DFT results

At the PET-OMAD-S (machine-learned potential) level, AgAlTe2 [I-42d] shows an elastic stiffness c44 of 22.30 GPa, a largest normal-mode wavenumber at the simulation cell's Brillouin-zone center of 309.4 cm-1, a Poisson's ratio νH in the Hill approximation of 0.346, a longitudinal sound speed in the polycrystalline material of 3.582 km/s, a shear sound speed (polycrystalline) of 1.739 km/s and a ΘD (elastic) of 187.2 K. At the PET-OMAD-S (machine-learned potential) level, delafossite CuAlO2 [R-3m] (at 8 GPa) shows an elastic stiffness c44 of 27.88 GPa and a Poisson's ratio νH in the Hill approximation of 0.336. At the PET-OMat-S+D3(BJ) (machine-learned potential) level, YScInN3 [P3m1] shows an elastic stiffness c44 of 86.00 GPa, a Poisson's ratio νH in the Hill approximation of 0.259, a longitudinal sound speed in the polycrystalline material of 7.024 km/s, a shear sound speed (polycrystalline) of 4.008 km/s and a ΘD (elastic) of 567.8 K. At the GGA-PBEsol level, CsCl-type MgTl shows an elastic stiffness c44 of 9.51 GPa, a Poisson's ratio νH in the Hill approximation of 0.428, a longitudinal sound speed in the polycrystalline material of 2.431 km/s, a shear sound speed (polycrystalline) of 0.862 km/s and a ΘD (elastic) of 101.5 K.